Calculated properties

Within r2SCANh, rock-salt SmS (space group Fm-3m) (4f electrons in the valence) is found to have a spin moment of Sm of 5.79 μB.